Simulation summary

Nb₂Eu₄Na₂K₂O₁₃ [C2/c, #15] by r2SCAN shifted to the HSE06 gap -> optical absorption edge at 1 μm⁻¹ (direct transitions only) 3.25 eV, calculated absorption edge offset above Eg 0.00 eV, optical absorption edge at 10 μm⁻¹ (direct transitions only) 3.59 eV, α_dir(589 nm) 0.00 per μm, ideal solar cell efficiency η (thickness L = 0.5 μm, direct absorption) 2.5 %
calcium magnesium iron oxide (CaMg₁₄FeO₁₆) [P4/mmm, #123] by r2SCAN+U shifted to the HSE06 gap -> optical absorption edge at 1 μm⁻¹ (direct transitions only) 4.97 eV, calculated absorption edge offset above Eg 1.29 eV, optical absorption edge at 10 μm⁻¹ (direct transitions only) 5.59 eV, α_dir(589 nm) 0.00 per μm, ideal solar cell efficiency η (thickness L = 0.5 μm, direct absorption) 0.0 %
Rb₂CdCr₂O₈·2H₂O [P1̄, #2] by r2SCAN shifted to the HSE06 gap -> optical absorption edge at 1 μm⁻¹ (direct transitions only) 4.30 eV, calculated absorption edge offset above Eg 0.17 eV, optical absorption edge at 10 μm⁻¹ (direct transitions only) 4.37 eV, α_dir(589 nm) 0.00 per μm, ideal solar cell efficiency η (thickness L = 0.5 μm, direct absorption) 0.0 %
Yb₂CuS₂O₁₄Te₂ [P1̄, #2] by r2SCAN shifted to the HSE06 gap -> optical absorption edge at 1 μm⁻¹ (direct transitions only) 4.19 eV, calculated absorption edge offset above Eg 0.06 eV, optical absorption edge at 10 μm⁻¹ (direct transitions only) 4.19 eV, α_dir(589 nm) 0.00 per μm, ideal solar cell efficiency η (thickness L = 0.5 μm, direct absorption) 0.0 %
Na3Sc2MoO6 [C2/m] by r2SCAN+U shifted to the HSE06 gap -> optical absorption edge at 1 μm⁻¹ (direct transitions only) 3.85 eV, calculated absorption edge offset above Eg 0.77 eV, optical absorption edge at 10 μm⁻¹ (direct transitions only) 4.04 eV, α_dir(589 nm) 0.00 per μm, ideal solar cell efficiency η (thickness L = 0.5 μm, direct absorption) 1.1 %
Sc₂Ba₉Si₆O₂₄ [R3̄, #148] by r2SCAN shifted to the HSE06 gap -> optical absorption edge at 1 μm⁻¹ (direct transitions only) 6.46 eV, calculated absorption edge offset above Eg 0.25 eV, optical absorption edge at 10 μm⁻¹ (direct transitions only) 6.62 eV, α_dir(589 nm) 0.00 per μm, ideal solar cell efficiency η (thickness L = 0.5 μm, direct absorption) 0.0 %
europium molybdate [C2/c, #15] by r2SCAN shifted to the HSE06 gap -> optical absorption edge at 1 μm⁻¹ (direct transitions only) 3.14 eV, calculated absorption edge offset above Eg 0.01 eV, optical absorption edge at 10 μm⁻¹ (direct transitions only) 3.20 eV, α_dir(589 nm) 0.00 per μm, ideal solar cell efficiency η (thickness L = 0.5 μm, direct absorption) 3.2 %
ordered Rb₀.₄Li₀.₆Cl [Immm, #71] by r2SCAN shifted to the HSE06 gap -> optical absorption edge at 1 μm⁻¹ (direct transitions only) 6.28 eV, calculated absorption edge offset above Eg 0.23 eV, optical absorption edge at 10 μm⁻¹ (direct transitions only) 7.14 eV, α_dir(589 nm) 0.00 per μm, ideal solar cell efficiency η (thickness L = 0.5 μm, direct absorption) 0.0 %